Computed values

Within DFT (LDA), Ni₂MoMnTi₄ (space group P4/mmm, no. 123) is found to have a calculated E_gap of 0.00 eV.
Within DFT (r2SCAN), WNb₆TaC₄ (space group P3m1, no. 156) is found to have a calculated E_gap of 0.00 eV.